DFT results

Compound & Space group & System & Functional & Result & expt. \\
\hline
ordered Mg$_{0.75}$Zn$_{0.25}$O & Pm$\bar{3}$m & - & DFT-HSE06 & calculated direct band gap 5.29 eV & - \\
Mg$_4$Ta$_6$Mo$_6$Ag$_2$C$_9$ & C2/m & - & r2SCAN-L & spontaneous magnetization 0.00 T; magnitude of the spin polarization at the Fermi level 0.00 % & - \\
Sc2Hf5NbN8 & I4/mmm & - & DFT-r2SCAN & shear modulus of elasticity 173 GPa; Young's modulus of elasticity 428 GPa & - \\
CoScTe & F-43m & - & DFT-r2SCAN & average volume per atom 18.2 Å3/atom & - \\
Th$_3$Si$_4$ & Immm & (112) surface plane & DFT-r2SCAN & E$_{surf}$ 1.09 J m⁻² & - \\
Ta$_3$V$_6$Hg$_2$B$_{16}$ & R$\bar{3}$m & - & DFT-r2SCAN & mass density 9.28 g/cc; energy above the convex hull of competing phases 73 meV atom⁻¹; cohesive energy E$_c$ 6.29 eV atom⁻¹; D(E$_F$) 0.36 per eV per atom & - \\
Sc$_3$B$_5$Sb & P$\bar{6}$m2 & - & DFT-r2SCAN & mass density 4.44 g/cc; energy above the convex hull of competing phases 82 meV atom⁻¹; cohesive energy E$_c$ 5.86 eV atom⁻¹; D(E$_F$) 0.36 per eV per atom & - \\
Ba$_3$Si$_2$O$_7$ & R$\bar{3}$c & - & DFT-r2SCAN & average volume per atom 17.8 Å3/atom & - \\
SrLaHfTaO7 & Imma & (010) surface & DFT-r2SCAN & IP 5.38 eV & - \\
Hf$_2$TaO$_2$N$_3$ & Cmcm & - & DFT-HSE06 & calculated E$_{gap}$ 3.04 eV & - \\
SrB2S4 & P4/nbm & - & DFT-r2SCAN & ΔE$_f$ -1.10 eV atom⁻¹ & - \\
SrCaNCl & P2$_1$/m & - & r2SCAN+U, scaled to measurement & Mn²⁺ emission energy (r2SCAN+U) 1.87 eV & - \\
Cu$_4$Be & I4/m & - & DFT-r2SCAN & average volume per atom 10.7 Å3/atom & - \\
Os$_2$As$_3$Se & C2/m & elements: metals & r2SCAN+rVV10 & E$_{form}$ of the lowest-energy stoichiometric antisite pair 4.73 eV & - \\
NiTi(PO$_4$)$_2$ & R3 & - & r2SCAN+U & average volume per atom 11.9 Å3/atom & - \\
copper(I) arsenide & I4/mmm & - & DFT-r2SCAN & mass density 8.60 g/cc; energy above the convex hull of competing phases 83 meV atom⁻¹; cohesive energy E$_c$ 3.56 eV atom⁻¹; D(E$_F$) 0.38 per eV per atom & Cu3As (cubic, I-43d): density 8 g/cm³ \\